Simulation summary

r²SCAN predicts that the neutral S vacancy (V(S)) in NaSr4SiS4 (C2, #5) has a change of the net moment by a vacancy of 0.00 μB.

r²SCAN gives K7AgSi4O12 (Pm, #6) a bulk modulus of 56 GPa.

r²SCAN predicts that the (001) surface of Mn2Cu2Sn3 (Pnma) has a surface energy of 0.78 J/m².

r²SCAN gives CsRbTaVN4 (I-4, #82) a density of 5.49 g/cm³ and a cohesive energy of 5.17 eV/atom.

r²SCAN gives Ni3AuN (P63/mmc, #194) a formation energy of 0.06 eV per atom.

r²SCAN predicts that BaSrMgWO6 (F-43m, #216) has a net magnetic moment of 0.00 μB per atom.

r²SCAN predicts that Y2HfN3 (P63/mmc) (remark: the magnetic order is undecided) has a net magnetic moment of 0.07 μB per atom.

r²SCAN gives LiAuIn3Pb (Cmcm, #63) a density of 8.42 g/cm³, an energy above competing phases of 73 meV/atom, a cohesive energy of 2.71 eV/atom and a states at Fermi level of 0.27 per eV per atom.

r²SCAN+rVV10 gives the (0001) surface of HgSbP (P3m1) a surface energy of 0.41 J/m².

r²SCAN predicts that the Ir7PtB8Br(0 0 1) surface (Pmmn, #59) has a surface energy of 0.05 J/m².

G0W0 from r²SCAN (with r²SCAN's spin-orbit coupling added) predicts that chalcopyrite BeSnAs2 (I-42d) has a theoretical least direct gap by G0W0 with spin-orbit coupling of 1.61 eV and a theoretical excess of the least direct gap over the band gap by G0W0 with spin-orbit coupling of 0.21 eV.

r²SCAN predicts that Zr5RuSb3 (P63/mcm) has a volume of 21.3 Å³ per atom.

r²SCAN+U ΔSCF, scaled to measurement gives Ba3HfO5 (P4/ncc) an estimated energy of Ce³⁺'s lowest 4f-5d absorption of 2.88 eV.

r²SCAN gives HfMoO4 (P21/c, #14) a density of 8.47 g/cm³, an energy above competing phases of 99 meV/atom and a cohesive energy of 6.76 eV/atom.

r²SCAN gives the Cu6Si(11-20) surface (R-3m, #166) a surface energy of 1.47 J/m².

r²SCAN gives SiC4H12 (I-43m, #217) a formation energy of -0.23 eV per atom.